SiI₂(CH₃)₂ on the (110) surface of molybdenum / optB88-vdW//rev-vdW-DF2 (remark: the same calculation in rev-vdW-DF2 missed its lab check on binding energies; some starts fell apart, so it may be short-lived) / harmonic ΔG_ads at 200 °C, 10 Pa -0.24 eV / harmonic ΔG_ads at 300 °C, 10 Pa 0.01 eV / harmonic ΔG_ads at 400 °C, 10 Pa 0.26 eV
Si(CH3)3(OC(CH3)(CHC(CH3)(O))) adsorbed on Ru(0001) / rev-vdW-DF2 (remark: this method missed its lab check on binding energies) / harmonic ΔG_ads at 200 °C, 10 Pa -0.95 eV / harmonic ΔG_ads at 300 °C, 10 Pa -0.61 eV / harmonic ΔG_ads at 400 °C, 10 Pa -0.27 eV
MoOI₄* on the Si-terminated hexagonal MoSi₂(10-11) surface / RPBE//rev-vdW-DF2 (remark: the same calculation in rev-vdW-DF2 missed its lab check on binding energies) / harmonic ΔG_ads at 200 °C, 10 Pa -0.30 eV / harmonic ΔG_ads at 300 °C, 10 Pa 0.00 eV / harmonic ΔG_ads at 400 °C, 10 Pa 0.30 eV